DFT results

At the r2SCAN+U level, La2FeGaO6 in P21/c (gap: own, wavelength: 413, thickness: 200) shows a calculated height of the onset of absorption above the band gap of 0.49 eV, a calculated Kane energy of the transition across the least direct gap of 0.00 eV, a refractive index at 413 nm of 2.59 and a birefringence at 413 nm of 0.077.
At the DFT (r2SCAN) level, CdCu2SiSe4 in Pmn21, No. 31 shows a calculated band gap of 0.80 eV.
At the Meep, on r2SCAN level, ZnFe8 in I4/mmm, No. 139 shows a wire-grid extinction ratio at 193 nm of 10.8 dB and a wire-grid transmittance at 193 nm of 23 %.
At the Slack's formula on r2SCAN's elastic constants level, ordered BeSiAs1.5P0.5 in C2, No. 5 shows a lattice thermal conductivity at 300 K by Slack's formula of 27.82 W/(m K).
According to DD-r2SCANH with spin-orbit coupling, MgCd2O3 in Cmcm has an excess of the least direct gap over the band gap by DD-r2SCANH of 0.84 eV.
According to r2SCAN+rVV10, an In7Cs2Sb(104) slab in P-4m2, No. 115 has a surface energy of 0.56 J/m².
At the r2SCAN, for one domain at 0 K level, HgNa2GeO4 in I-4, No. 82 shows a size of the longitudinal piezoelectric coefficient d along c of 0.0 pC/N.
At the DFT (PBEsol) level, Sn3CoMn2 in Cmmm, No. 65 shows a mean spin polarisation of a current that phonons alone scatter of 77 %, a largest spin polarisation along any direction of a current that phonons alone scatter of 88 %, a size of the mean spin polarisation of a current that phonons alone scatter of 77 % and a phonon-limited resistivity at 300 K along the best direction of 6.32 μΩ cm.